First-principles data

KYS2(10-14) (R-3m)/SiGe(110) (F-43m) / r2SCAN+rVV10 / work of separation W_sep 0.680 J/m2 / minimum distance across the interface d_min 2.26 Å / interface dipole potential step ΔV -1.81 eV